Calculations on Ge_Sn⁰ in SnSi3CGe3 in Pmm2 (32-atom cell, chemical potentials of the pure elements) with DFT-r2SCAN yield an E_form of -0.6 eV.

Calculations on Zr_Ge⁰ in Zr4GeP2 in P21/m (28-atom cell, chemical potentials of the pure elements) with optB86b-vdW (remark: doubtful: it includes the strain energy of another functional's geometry) yield an E_form of 3.4 eV.

With r2SCAN+rVV10, we obtain for V_Zr⁰ in cubic FeZrF6 (32-atom cell, chemical potentials of the pure elements) (remark: doubtful: the run may have ended in a false, metastable or unconverged electronic or spin state) an E_form of 10.4 eV.

Calculations on a neutral Pd-on-As antisite in La2PdAs in Cmcm (32-atom cell, from the pure elements) with SOGGA (remark: doubtful: it includes the strain energy of another functional's geometry) yield an E_form of 2.5 eV.

With DFT-PBEsol, we obtain for a neutral Mg vacancy (site 2 of 3) in Mg5Ta3N8 in R-3m (32-atom cell, from the pure elements) an E_form of 3.4 eV.

With vdW-DF-C09, we obtain for V_P⁰ (site 1 of 2) in P2S7 in P-1 (P-rich case, periodic cell with 36 atoms) an E_form of 1.7 eV.

With DFT-PBEsol, we obtain for V_As⁰ (site 5 of 5) in Ga3Al3PAs5 in Pm (24-atom cell, chemical potentials of the pure elements) an E_form of 3.2 eV.

With DFT-r2SCAN, we obtain for V_Ni⁰ in NiAu4Cu2 in I4/mmm (28-atom cell, chemical potentials of the pure elements) an E_form of 0.4 eV.